Y2Ru3Cu [R-3m, #166], neutral Y on the Cu site (Y_{Cu}), 24-atom host supercell, chemical potentials taken from the elemental phases by DFT-PBEsol => formation energy E_f 1.88 eV